DFT results

| crystal | space group | case | theory | remark | highest phonon wavenumber at q = 0 (without LO–TO splitting) [cm^-1] |
|---|---|---|---|---|---|
| InGaAl2Sb4 | P-4m2, #115 | - | GGA-PBEsol | without LO-TO splitting | 323 |
| BTe | P-3m1, #164 | - | r2SCAN+D3(BJ) | without LO-TO splitting | 1000 |
| CsO2F2 | C2/m, #12 | in the RbO2F2 lattice | HSE06 hybrid DFT | without LO-TO splitting | 1792 |
| ScAlN2 | P4/mmm | - | GGA-PBEsol | without LO-TO splitting | 630 |